| formula | space group | system | theory | remark | result |
|---|---|---|---|---|---|
| MnCrVSi(110) slab | #216 | 6.0 Å film | DFT (PBEsol) | doubtful | net magnetic moment μ 0.61 Bohr magnetons per atom |
| ordered In0.6Al0.4As | #119 | neutral vacancy on the As sublattice (next to 2 Al and 2 In), 30-atom cell | HSE06 hybrid DFT | - | calculated width of the largest electronic gap close to E_F 0.919 eV; calculated gap between the highest occupied and lowest unoccupied levels 0.000 eV |